monoclinic HfO$_{2}$ of space group P21/c with a cation-site Ce fraction of 6.25%, dopants filling adjacent cation planes in sequence normal to the polar phase's b axis, Hf$_{30}$Ce$_{2}$O$_{64}$ periodic cell, no epitaxial constraint, relaxed lattice by r²SCAN+rVV10 (remark: not checked against measurements) → energy relative to the polar Pca21 phase -28.9 meV per formula unit